DFT results

Crystal & Space group & System & Theory & Remark & Result \\
\hline
α-aluminium oxide & R-3c & Ca–vacancy complex (Ca_Al–V_O), charge +2, spin 1/2, about C1 symmetry, nucleus: O with 4 Al at 1.86 to 2.00 Å, 2.61 Å from the atom with the most spin & DD-PBE0 on HSE06 geometries & - & ¹⁷O isotropic hyperfine coupling constant -2.78 MHz; ¹⁷O dipolar hyperfine coupling T (A∥ = a_iso + 2T) -4.65 MHz; e²qQ/h for ¹⁷O 2.37 MHz; Voronoi atomic spin population ρ 0.023 electrons \\
monoclinic hafnium dioxide & - & Lu–Ta complex (Lu_Hf–Ta_Hf), charge -1, spin 1/2, about C1 symmetry, nucleus: O with 3 Hf at 2.11 to 2.27 Å and 1 Ta at 2.20 Å, 2.2 Å from the atom with the most spin & r2SCAN on HSE06 geometries & in a test radical the isotropic part was over 25% off the all-electron value & ¹⁷O isotropic hyperfine coupling constant -3.33 MHz; ¹⁷O dipolar hyperfine coupling T (A∥ = a_iso + 2T) -3.83 MHz \\